Formula & System & Theory & Remark & Result \\
\hline
Cl in place of one Ti atom 4.7 Å below the Si-terminated C54-TiSi2(111) surface & axes a < b < c, Cl relaxes off the site & rev-vdW-DF2 & this method missed its lab check on pure metals; the clean surface is partly reconstructed & incorporation energy of Cl in place of Ti (Cl supplied by gaseous HCl minus ½ H$_2$, displaced atom going to crystalline Ti) 5.50 eV \\
Si-terminated NiSi$_2$(111) slab with Cu substituted at one Si site 4.6 Å below the surface & - & BEEF-vdW on rescaled rev-vdW-DF2 geometries & the same calculation in rev-vdW-DF2 missed its lab check on pure metals & reaction energy ΔE for host + Cu(s) → Cu-substituted host + Si(s) -0.22 eV \\